DFT results

1. SiMe2(NMe2)2 adsorbed on bare Mo(110), undissociated, 0.89 molecules/nm²: rev-vdW-DF2 (remark: at best metastable, as a reacted form is lower in r2SCAN+rVV10) min. d(N–Mo), adsorbate N to surface Mo 2.39 Å